DFT results

r²SCAN run on SrAuCuGe2 (I-4m2), (100) surface, film thickness 6.5 Å finished: theoretical energy gap = 0.00 eV
HSE06 run on Ti2Nb2CN3 (P4mm), (110) surface, film thickness 6.5 Å finished: mean density of states in a window of roughly ±0.2 eV centred on EF = 0.277 states/eV per atom
r²SCAN run on TbTaO4 (C2/c), (010) surface, 10.9 Å film (remark: doubtful: the cell isn't fully relaxed) finished: maximum atom-resolved spin moment = 5.903 Bohr magnetons
vdW-DF2 run on Ta3WMo (C2/m) finished: mean density of states in a window of roughly ±0.2 eV centred on EF = 0.770 states/eV per atom
r²SCAN run on Ge4Si3 (Cm) finished: lattice parameter a = 17.14 angstrom, lattice parameter b = 3.941 angstrom, c lattice constant = 9.625 angstrom
PBEsol run on CeNiB4 (I4/mmm), neutral vacancy on the nickel sublattice, cell size N_atoms = 24 finished: mean density of states in a window of roughly ±0.4 eV centred on EF = 0.815 states/eV per atom
HSE06 run on Ta4Ir5 (I4/mmm) finished: mean density of states in a window of roughly ±0.4 eV centred on EF = 0.477 states/eV per atom
HISS run on LiC2HO2 (P-1), (110) surface, film thickness 8.9 Å finished: theoretical energy gap = 5.41 eV
r²SCAN0 run on LaBi3In4O12 (Pm) (remark: doubtful: it includes the strain energy of another functional's geometry) finished: formation energy referenced to the Pnma phases of BiInO3 and LaInO3 = 3.169 meV/atom
rev-vdW-DF2 run on scheelite zirconium germanate, cerium incorporated on the zirconium sublattice, 1-in-4 replacement finished: theoretical largest energy gap near the Fermi level = 1.886 eV, theoretical energy gap between occupied and unoccupied states = 1.886 eV
PBEsol run on YNi3Zn2 (Cmmm), neutral vacancy on the nickel sublattice (12-fold site), cell size N_atoms = 36 finished: mean density of states in a window of roughly ±0.4 eV centred on EF = 0.633 states/eV per atom
HISS run on Yb3Co (Pnma), (100) surface, film thickness 7.1 Å (remark: doubtful: it includes the strain energy of another functional's geometry) finished: surface energy per unit area = 0.51 J/m2
PBEsol run on EuFe4Sb12 (Im-3), manganese incorporated on the iron sublattice, 1-in-8 replacement (remark: not the ground state; doubtful: the cells may be in different spin or electronic states, so their differences needn't come from the stated change) finished: substitution energy E_sub = 0.10 eV
r²SCAN+SOC run on Y2SiSe (P4/mmm), neutral vacancy on the yttrium sublattice (next to 4 Se and 2 Si), cell size N_atoms = 32 finished: mean density of states in a window of roughly ±0.4 eV centred on EF = 0.329 states/eV per atom
PBEsol run on Ga2AlAs3 (Cc), (010) surface, 6.9 Å film finished: theoretical smallest valence-to-conduction band gap at the same k-point = 1.269 eV
PET-OMAD-S (machine-learned potential) run on La3AuAl3Si2 (P31m), neutral vacancy on the aluminum sublattice, supercell size: 27 atoms, reference: pure elements finished: defect formation enthalpy ΔHf = 0.40 eV
HSEsol+SOC run on V9Ir (C2/m) finished: mean density of states in a window of roughly ±0.2 eV centred on EF = 0.865 states/eV per atom
LDA run on YZr2N3 (I4/mmm), (001) surface, film thickness 13.9 Å (remark: doubtful: it includes the strain energy of another functional's geometry) finished: surface energy per unit area = 1.92 J/m2
PBEsol run on Ni2AuAgSn4 (C2/m), (010) surface, film thickness 6.1 Å finished: electron work function = 4.31 eV
optB88-vdW run on CrAlF6 (R-3), neutral vacancy on the aluminum sublattice, cell size N_atoms = 32 finished: theoretical largest energy gap near the Fermi level = 1.216 eV, theoretical energy gap between occupied and unoccupied states = 0.033 eV
PBEsol run on Ba2Zn4In3Sn (C222), Cu substituting for Zn (site 2 of 3), 1 in 12 (remark: doubtful) finished: substitution energy E_sub = 0.44 eV
SevenNet-0 (machine-learned potential) run on Ba2AuCu (R3m), (11-20) surface, 11.4 Å film finished: surface energy per unit area = 0.32 J/m2
TPSS run on RbAlS2 (C2/c) finished: atomic volume = 30.2 Å^3/atom
PBEsol+U run on Mg3MoO6 (R3), Au substituting for Mg (site 2 of 3), 8.33% Au finished: total spin magnetic moment of the cell = 1 Bohr magnetons, maximum atom-resolved spin moment = 0.430 Bohr magnetons
HSE06 run on Hf6Zr2CN7 (Pmmm), phosphorus incorporated on the nitrogen sublattice (site 5 of 5), 1-in-14 replacement finished: mean density of states in a window of roughly ±0.4 eV centred on EF = 0.240 states/eV per atom
LDA run on YSc2AlN4 (R-3m) finished: theoretical energy gap between occupied and unoccupied states = 0.066 eV
HSE06 run on HfNb2Si2, (100)-oriented film, roughly 10 angstroms thick, using the ordered phase's crystallographic axes, outermost niobium atoms replaced by tantalum finished: mean density of states in a window of roughly ±0.2 eV centred on EF = 0.486 states/eV per atom
HSE06 run on purple gold (AuAl2), rhenium incorporated on the gold sublattice, 1-in-16 replacement (remark: doubtful) finished: mean density of states in a window of roughly ±0.4 eV centred on EF = 0.331 states/eV per atom
SCAN run on Ge2Si (I41/amd) finished: theoretical largest energy gap near the Fermi level = 0.700 eV, theoretical energy gap between occupied and unoccupied states = 0.700 eV
PBEsol run on SrCaRhGa (R3m), (11-20) surface, film thickness 6.4 Å finished: surface energy per unit area = 0.83 J/m2
r²SCAN+D3(BJ) run on Pt2Se3Te (Pm), ultrathin sheet, 1L finished: theoretical smallest valence-to-conduction band gap at the same k-point = 1.238 eV
r²SCAN run on YO2 (C2/m), (010) surface, 5.6 Å film finished: EA = 1.09 eV